DFT results

Formula & Space group & System & Theory & Remark & Result \\
\hline
In$_6$IrSr & Pmma & neutral vacancy on the Ir sublattice (V$_{Ir}$), 32 atoms per supercell & DFT-PBEsol & - & electronic DOS in a window of about ±0.4 eV centered on the Fermi energy 0.384 states/eV per atom \\
HOSeY & P2$_1$/m & - & r2SCAN+D3(BJ) & - & ΔE$_f$ -2.22 eV atom⁻¹ \\
Pd$_5$SiSn & P4/mmm & Zn dopant on a Si site (Zn$_{Si}$), site fraction 1/4 & r2SCAN+SOC & doubtful: it includes the strain energy of another functional's geometry & ΔE$_{sub}$ 1.55 eV \\
GeInTe$_3$ & P$\bar{3}$1m & freestanding sheet, 4L & PET-OMat-S+D3(BJ) (machine-learned potential) & - & energy of cleavage 0.34 J/m² \\
SnTiV$_2$ & P4$_2$/mmc & - & PET-MAD-S 1.6 (machine-learned potential) & doubtful: the cell is unstable against strain in DFT & c$_{44}$ 26.45 GPa; Poisson's ratio (Voigt–Reuss–Hill average) 0.374 \\
Sr3Mn2O7 & I4/mmm & neutral O vacancy (site 3 of 3), 48-atom cell & DFT (r2SCAN) & not the ground state & total spin magnetic moment of the cell 26 μB; max. atomic spin moment m$_s$ 2.958 μB \\
CrCsTe$_2$ & R3m & neutral vacancy on the Cs sublattice (V$_{Cs}$), 28 atoms per supercell & DFT-PBEsol & doubtful: the moment doesn't fit the electron count, so bands are partly filled on this k-mesh & total spin magnetic moment of the cell 20.44 μB; max. atomic spin moment m$_s$ 3.155 μB \\
F$_3$O$_3$V$_2$ & P1 & - & DFT-PBEsol & - & max. atomic spin moment m$_s$ 0.432 μB \\